Formula  Space group  Case  Method  Typical Br–Br NN distance [Å]  Typical distance d(Br–Ta) to the closest Ta atom [Å]  Typical Ta–Ta NN distance [Å]
Ta  Im-3m, #229  randomly distributed Br_Ta substitutional defects, 3.0 per 100 lattice sites  PBEsol  4.95  2.67  2.80